DFT results

## O_i in amorphous InGaZnO4, at a site where it rests at charge 0 as a peroxide ion, with O bonded to Ga at 1.95 Å, In at 2.29 Å, and O bonded to Ga at 1.90 Å, Zn at 1.97 Å
DD-PBE0 results
remark: a learned potential made the glass; not checked against measurements, and a related check on crystals missed; a single hole may be bound too weakly; one site in one model
effective electron correlation energy (U): -1.27 eV